Calculated properties

Q: What does r²SCAN+rVV10 give for the 121Sb Mössbauer parameters of In4Sb3P (Pmm2, #25)?
A: The site-averaged isomer shift δIS (rel. to InSb) is 0.52 mm/s.

Task: estimate the r²SCAN result for the 121Sb Mössbauer parameters of AuNi3Sr2Sb4 (P-4m2, #115).
Answer: site-averaged isomer shift δIS (rel. to InSb) 0.67 mm/s

Q: What does r²SCAN+rVV10 give for the 121Sb Mössbauer parameters of PtRhSb6 (C2/m, #12)?
A: The site-averaged isomer shift δIS (rel. to InSb) is -0.96 mm/s.

Q: What does r²SCAN+rVV10 give for the 121Sb Mössbauer parameters of La8Sb3P3 (C2, #5)?
A: The site-averaged isomer shift δIS (rel. to InSb) is 1.29 mm/s.

Task: estimate the r²SCAN result for the 121Sb Mössbauer parameters of MgCuBa2Sb2F14 (P-1, #2).
Answer: site-averaged isomer shift δIS (rel. to InSb) -8.99 mm/s

Task: estimate the r²SCAN result for the 121Sb Mössbauer parameters of Pd12Sr2Sb7 (P-3, #147).
Answer: site-averaged isomer shift δIS (rel. to InSb) 1.22 mm/s

Task: estimate the r²SCAN+rVV10 result for the 121Sb Mössbauer parameters of InBa3Sb3 (Cmce, #64).
Answer: site-averaged isomer shift δIS (rel. to InSb) 0.73 mm/s

Q: What does r²SCAN give for the 121Sb Mössbauer spectrum of Fe4Sb3 (C2/m)?
A: The site-averaged isomer shift δIS (rel. to InSb) is 0.24 mm/s.

Q: What does r²SCAN+rVV10 give for the 121Sb Mössbauer spectrum of Sr3Mn2Cu2Sb4 (P-3m1)?
A: The site-averaged isomer shift δIS (rel. to InSb) is 1.80 mm/s.

Task: estimate the r²SCAN result for the 121Sb Mössbauer parameters of FeTi3Sb2P6O24 (R3, #146).
Answer: site-averaged isomer shift δIS (rel. to InSb) -5.89 mm/s

Task: estimate the r²SCAN+rVV10 result for the 121Sb Mössbauer spectrum of SbSe2 (C2/m).
Answer: site-averaged isomer shift δIS (rel. to InSb) -5.90 mm/s

Q: What does r²SCAN give for the 121Sb Mössbauer spectrum of AgSb5O13 (Cmcm)?
A: The site-averaged isomer shift δIS (rel. to InSb) is 8.21 mm/s.

Q: What does r²SCAN+rVV10 give for the 121Sb Mössbauer parameters of CaSrSb2As2 (Pm, #6)?
A: The site-averaged isomer shift δIS (rel. to InSb) is -1.28 mm/s.

Task: estimate the r²SCAN result for the 121Sb Mössbauer parameters of Ni4La2Sb3P (P-4m2, #115).
Answer: site-averaged isomer shift δIS (rel. to InSb) 1.66 mm/s

Q: What does r²SCAN+rVV10 give for the 121Sb Mössbauer spectrum of BeSb2F12 (P1)?
A: The site-averaged isomer shift δIS (rel. to InSb) is 9.54 mm/s.

Q: What does r²SCAN give for the 121Sb Mössbauer parameters of Ni2Y6Sb (Immm, #71)?
A: The site-averaged isomer shift δIS (rel. to InSb) is 1.30 mm/s.

Task: estimate the r²SCAN+rVV10 result for the 121Sb Mössbauer spectrum of KSb2Se4 (P-1).
Answer: site-averaged isomer shift δIS (rel. to InSb) -4.94 mm/s

Q: What does r²SCAN+rVV10 give for the 121Sb Mössbauer parameters of HfY3Sb5 (P63/mcm, #193)?
A: The site-averaged isomer shift δIS (rel. to InSb) is 0.32 mm/s.

Task: estimate the r²SCAN result for the 121Sb Mössbauer parameters of ZnNi4La2Sb3 (P-4m2, #115).
Answer: site-averaged isomer shift δIS (rel. to InSb) 2.16 mm/s

Task: estimate the r²SCAN+rVV10 result for the 121Sb Mössbauer spectrum of GaAl4Sb5 (Imm2).
Answer: site-averaged isomer shift δIS (rel. to InSb) 1.32 mm/s

Q: What does r²SCAN give for the 121Sb Mössbauer spectrum of Ca2Ni4IrSb3 (P-4m2)?
A: The site-averaged isomer shift δIS (rel. to InSb) is 1.97 mm/s.

Q: What does r²SCAN+rVV10 give for the 121Sb Mössbauer parameters of ZnAu3Sr2Sb4 (P-4m2, #115)?
A: The site-averaged isomer shift δIS (rel. to InSb) is -0.54 mm/s.

Task: estimate the r²SCAN result for the 121Sb Mössbauer parameters of Rh4La2Sb3Te (P-4m2, #115).
Answer: site-averaged isomer shift δIS (rel. to InSb) 1.55 mm/s

Q: What does r²SCAN+rVV10 give for the 121Sb Mössbauer parameters of YBa3Sb3 (C2/c, #15)?
A: The site-averaged isomer shift δIS (rel. to InSb) is 1.19 mm/s.